Simulation summary

compound; symmetry; case; theory; remark; result
Ga2InN3; No. 156; neutral N-site vacancy (site 2 of 6), 36-atom supercell, referenced to the pure elements; PBEsol; -; E_f 3.48 eV
LiS; No. 194; -; r²SCAN; -; E_form -1.11 eV atom⁻¹
ZrS3; -; sheet; r²SCAN; -; "mean nearest-neighbor separation 2.339 Å; thickness between the outermost atoms 5.904 Å; lattice parameter a 3.649 Å; cell length b 5.187 Å; average distance from Zr to its 8 nearest neighbors 2.648 Å"
K3NaNb2O12Ta2; No. 115; -; PBEsol; doubtful: it includes the strain energy of another functional's geometry; E_form -2.66 eV atom⁻¹
Au3CuSn4(100) slab; No. 12; d_slab = 16.1 Å; PBEsol+D3(BJ); -; DOS near EF (about ±0.2 eV) 0.440 states/eV per atom
AuInTe2(11-20) slab; No. 156; d_slab = 6.9 Å; LDA; -; ionisation energy 5.15 eV
ScAlN2; P3m1; (11-20) surface, 6.7 Å film; revPBE; doubtful: it includes the strain energy of another functional's geometry; γ_surf 1.27 J/m²
Sn2SiGeO8; Immm; neutral Si-on-Sn antisite, 24-atom cell, from the pure elements; revTPSS; -; E_f -1.79 eV
CHf2N2Zr(10-10) slab; No. 164; d_slab = 5.6 Å; r²SCAN; doubtful: it includes the strain energy of another functional's geometry; γ_surf 2.97 J/m²
GeN4SiZn2; No. 7; -; PET-MAD-S 1.6 (machine-learned potential); -; E_form -0.68 eV atom⁻¹
MgScGaSnN4; Pm; C substituting for N (next to 1 Ga, 2 Mg and 1 Sn), under +3.6% of biaxial strain in the (100) plane (on the ordered crystal's own axes), 1 in 16; PBEsol; -; "calculated largest Eg near the Fermi energy 0.372 eV; calculated E_LUMO − E_HOMO 0.372 eV"
LuZrPt4; C2/m; -; SevenNet-l3i5 (machine-learned potential); -; mean atomic volume 18.2 A^3/atom
Ca6Ge2SO; C2/m; -; PBEsol; -; "density ρ 3.034 g/cc; mean nearest-neighbor separation 2.523 Å; lattice parameter a 11.96 Å; cell length b 6.883 Å; c 6.985 Å; interaxial angle β in the conventional cell 124.3 deg"
SSeZr; -; atomically thin sheet; PW91; doubtful; ionisation energy 6.02 eV
Cd5SeTe5Zn; No. 156; As-on-Te substitution (site 4 of 5), 1 in every 15 substituted; r²SCAN; -; substitution energy E_sub 1.53 eV
HfO8Si2Zr; No. 82; -; HSE06; -; "calculated largest Eg near the Fermi energy 6.085 eV; calculated E_LUMO − E_HOMO 6.085 eV"